Calculated properties

## ZrTiS4Br3Cl (P1)
r2SCAN+D3(BJ) results
theoretical density: 3.649 g/cm³
nearest-neighbor distance averaged over all atoms: 2.365 Å
unit cell dimension a: 6.584 Å
b-axis lattice constant: 6.689 Å
lattice parameter c: 7.076 Å
average nearest-neighbor distance around Zr (CN = 8): 2.656 Å

## rock-salt GaN (Fm$\bar{3}$m), [001] axis strained uniaxially by +2%
r2SCAN results
theoretical density: 7.321 g/cm³
nearest-neighbor distance averaged over all atoms: 2.099 Å
smallest first-neighbour distance of nitrogen: 2.099 Å
largest N–ligand distance in the first coordination shell: 2.155 Å
avg. transverse strain ε$_T$: -0.611 %
experiment: unstrained GaN (wurtzite, P63mc): density 6.09 g/cm³ (300 K)

## SrZnNBr (R$\bar{3}$m)
r2SCAN results
theoretical density: 5.437 g/cm³
nearest-neighbor distance averaged over all atoms: 2.517 Å
unit cell dimension a: 3.629 Å
lattice parameter c: 39.67 Å
mean distance between the zinc site and the 3 closest atoms: 2.271 Å

## CaNiOS (Cmc2$_1$)
r2SCAN results
theoretical density: 3.893 g/cm³
nearest-neighbor distance averaged over all atoms: 2.050 Å
unit cell dimension a: 3.695 Å
b-axis lattice constant: 6.419 Å
lattice parameter c: 10.56 Å
mean radius of the first coordination shell around the nickel site: 1.883 Å

## CaS3 (Aea2)
HSE06 results
theoretical density: 2.501 g/cm³
nearest-neighbor distance averaged over all atoms: 2.261 Å
unit cell dimension a: 6.786 Å
b-axis lattice constant: 7.751 Å
lattice parameter c: 6.880 Å
mean distance between the calcium site and the 9 closest atoms: 3.058 Å

## LaNiB$_2$ (Amm2)
PBEsol results
theoretical density: 6.066 g/cm³
nearest-neighbor distance averaged over all atoms: 2.008 Å
unit cell dimension a: 4.151 Å
b-axis lattice constant: 4.835 Å
lattice parameter c: 5.980 Å
mean distance between the lanthanum site and the 14 closest atoms: 3.015 Å

## PtCu (Pm-3m)
r2SCAN results
theoretical density: 16.04 g/cm³
nearest-neighbor distance averaged over all atoms: 2.591 Å
unit cell dimension a: 2.992 Å
mean distance between the platinum site and the 8 closest atoms: 2.591 Å
experiment: PtCu (hongshiite, R-3m): density 15.63 g/cm³

## Sc6In4GaSn (I4/mmm)
r2SCAN results
theoretical density: 5.847 g/cm³
nearest-neighbor distance averaged over all atoms: 3.082 Å
unit cell dimension a: 4.523 Å
lattice parameter c: 25.47 Å
average nearest-neighbor distance around Ga (CN = 12): 3.088 Å
average nearest-neighbor distance around Sn (CN = 12): 3.088 Å

## Ta$_4$ZnGeC$_2$ (P$\bar{6}$m2)
r2SCAN results
theoretical density: 12.95 g/cm³
nearest-neighbor distance averaged over all atoms: 2.325 Å
unit cell dimension a: 3.183 Å
lattice parameter c: 12.95 Å
mean distance between the tantalum site and the 3 closest atoms: 2.185 Å

## Ge$_2$BO$_3$Br (P321)
r2SCAN results
theoretical density: 4.001 g/cm³
nearest-neighbor distance averaged over all atoms: 1.825 Å
unit cell dimension a: 4.654 Å
lattice parameter c: 6.284 Å
mean distance between the germanium site and the 3 closest atoms: 2.049 Å

## AgInTe$_2$ (P$\bar{4}$m2)
r2SCAN results
theoretical density: 5.831 g/cm³
nearest-neighbor distance averaged over all atoms: 2.794 Å
unit cell dimension a: 4.550 Å
lattice parameter c: 6.574 Å
shortest distance between silver and a neighbouring atom: 2.781 Å
experiment: AgInTe2 (chalcopyrite, I-42d): density 6.12 g/cm³ (X-ray)

## Nb$_2$O$_2$I$_3$Br (P1)
r2SCAN+D3(BJ) results
theoretical density: 5.385 g/cm³
nearest-neighbor distance averaged over all atoms: 2.306 Å
unit cell dimension a: 3.895 Å
b-axis lattice constant: 7.435 Å
lattice parameter c: 7.704 Å
average nearest-neighbor distance around Br (CN = 2): 2.596 Å

## RbNa$_2$P (Fm$\bar{3}$m)
HSE06 results
theoretical density: 2.715 g/cm³
nearest-neighbor distance averaged over all atoms: 3.184 Å
unit cell dimension a: 7.352 Å
mean distance between the sodium site and the 8 closest atoms: 3.184 Å

## Pt$_2$SiGe$_2$ (Cm)
PBEsol results
theoretical density: 10.34 g/cm³
nearest-neighbor distance averaged over all atoms: 2.401 Å
unit cell dimension a: 17.74 Å
b-axis lattice constant: 3.815 Å
lattice parameter c: 5.351 Å
cell angle beta (conventional cell): 91.02 deg

## MgNa2SnTe4 (I-4)
PBEsol results
theoretical density: 4.028 g/cm³
nearest-neighbor distance averaged over all atoms: 2.851 Å
unit cell dimension a: 7.432 Å
lattice parameter c: 10.44 Å
mean distance between the sodium site and the 4 closest atoms: 3.133 Å

## K2SrI4 (C2/m)
r2SCAN results
theoretical density: 3.385 g/cm³
nearest-neighbor distance averaged over all atoms: 3.320 Å
unit cell dimension a: 16.43 Å
b-axis lattice constant: 4.880 Å
lattice parameter c: 9.257 Å
cell angle beta (conventional cell): 117.2 deg

## Ti$_8$CN (Fm$\bar{3}$m)
r2SCAN results
theoretical density: 4.616 g/cm³
nearest-neighbor distance averaged over all atoms: 2.256 Å
unit cell dimension a: 8.380 Å
average nearest-neighbor distance around N (CN = 6): 2.074 Å
average nearest-neighbor distance around C (CN = 6): 2.116 Å

## CdHgC4N4Se2S2 (C2)
r2SCAN results
theoretical density: 3.479 g/cm³
nearest-neighbor distance averaged over all atoms: 1.500 Å
unit cell dimension a: 16.52 Å
lattice parameter c: 11.70 Å
cell angle beta (conventional cell): 134.6 deg
mean nearest-neighbour distance of Se: 1.796 Å

## Ga$_3$AlAs$_2$Bi$_2$ (P3m1)
r2SCAN results
theoretical density: 6.137 g/cm³
nearest-neighbor distance averaged over all atoms: 2.555 Å
unit cell dimension a: 4.234 Å
lattice parameter c: 14.01 Å
mean distance between the bismuth site and the 4 closest atoms: 2.681 Å

## HfAuAgZn (F$\bar{4}$3m)
r2SCAN results
theoretical density: 13.16 g/cm³
nearest-neighbor distance averaged over all atoms: 2.823 Å
unit cell dimension a: 6.519 Å
mean distance between the silver site and the 8 closest atoms: 2.823 Å

## Ti$_5$Ir (P4/mmm)
r2SCAN results
theoretical density: 7.299 g/cm³
nearest-neighbor distance averaged over all atoms: 2.752 Å
unit cell dimension a: 3.039 Å
lattice parameter c: 10.63 Å
mean distance between the iridium site and the 12 closest atoms: 2.797 Å

## HfZr4Ag (P4/mmm)
r2SCAN results
theoretical density: 8.169 g/cm³
nearest-neighbor distance averaged over all atoms: 3.103 Å
unit cell dimension a: 3.193 Å
lattice parameter c: 12.99 Å
mean distance between the silver site and the 12 closest atoms: 3.084 Å

## Mg2In2S3Te2 (P-3m1)
HSE06+D3 results
theoretical density: 4.447 g/cm³
nearest-neighbor distance averaged over all atoms: 2.558 Å
unit cell dimension a: 4.047 Å
lattice parameter c: 16.57 Å
mean radius of the first coordination shell around the indium site: 2.373 Å

## ZnCdHg$_2$SeS$_2$Te (Pm)
r2SCAN results
theoretical density: 6.497 g/cm³
nearest-neighbor distance averaged over all atoms: 2.527 Å
unit cell dimension a: 7.035 Å
b-axis lattice constant: 4.219 Å
lattice parameter c: 7.316 Å
cell angle beta (conventional cell): 90.10 deg